## Ca5GeSb2 (space group Pnma)
r2SCAN+rVV10 results
occupation n_4s per Ge atom: 1.7
Ge 4s-band center vs. VBM (occupied states): -7.31 eV
occupation n_4p per Ge atom: 4.5
Ge 4p-band center vs. VBM (occupied states): -0.84 eV
occupation n_5s per Sb atom: 1.8
Sb 5s-band center vs. VBM (occupied states): -8.62 eV

## Ca2Pt4AgGe3 (space group P-4m2)
r2SCAN results
occupation n_5d per Pt atom: 9.1
barycentre of the filled part of the Pt 5d band referenced to the Fermi energy: -3.71 eV
occupation n_4d per Ag atom: 9.8
barycentre of the filled part of the Ag 4d band referenced to the Fermi energy: -4.99 eV
occupation n_4s per Ge atom: 1.6
barycentre of the filled part of the Ge 4s band referenced to the Fermi energy: -9.24 eV

## RhPtGe2 (space group Pmc21)
r2SCAN results
occupation n_4d per Rh atom: 8.4
barycentre of the filled part of the Rh 4d band referenced to the Fermi energy: -3.07 eV
occupation n_5d per Pt atom: 8.9
barycentre of the filled part of the Pt 5d band referenced to the Fermi energy: -4.14 eV
occupation n_4s per Ge atom: 1.4
barycentre of the filled part of the Ge 4s band referenced to the Fermi energy: -9.28 eV

## PdIn2Sn2 (space group I41/amd)
r2SCAN results
occupation n_4d per Pd atom: 9.3
barycentre of the filled part of the Pd 4d band referenced to the Fermi energy: -3.48 eV
occupation n_5s per In atom: 1.4
barycentre of the filled part of the In 5s band referenced to the Fermi energy: -4.80 eV
occupation n_5p per In atom: 1.7
barycentre of the filled part of the In 5p band referenced to the Fermi energy: -3.93 eV

## C15H10ClNO2 (space group P-1)
r2SCAN+rVV10 results
occupation n_2p per C atom: 2.7
C 2p-band center vs. VBM (occupied states): -4.86 eV
occupation n_1s per H atom: 0.7
H 1s-band center vs. VBM (occupied states): -5.60 eV
occupation n_2p per O atom: 4.6
O 2p-band center vs. VBM (occupied states): -3.81 eV

## Ca2CoSi (space group R3m)
r2SCAN+rVV10 results
occupation n_3d per Co atom: 8.1
barycentre of the filled part of the Co 3d band referenced to the Fermi energy: -1.56 eV
occupation n_3p per Si atom: 3.6
barycentre of the filled part of the Si 3p band referenced to the Fermi energy: -2.73 eV

## LaMnRuC2 (space group I-4m2)
r2SCAN results
occupation n_5d per La atom: 2.0
barycentre of the filled part of the La 5d band referenced to the Fermi energy: -3.08 eV
occupation n_4f per La atom: 0.2
barycentre of the filled part of the La 4f band referenced to the Fermi energy: -2.05 eV
occupation n_3d per Mn atom: 5.6
barycentre of the filled part of the Mn 3d band referenced to the Fermi energy: -3.07 eV

## PbZrO3 (space group Cm)
r2SCAN results
occupation n_6s per Pb atom: 1.8
Pb 6s-band center vs. VBM (occupied states): -5.56 eV
occupation n_6p per Pb atom: 0.9
Pb 6p-band center vs. VBM (occupied states): -2.87 eV
occupation n_4d per Zr atom: 1.8
Zr 4d-band center vs. VBM (occupied states): -3.26 eV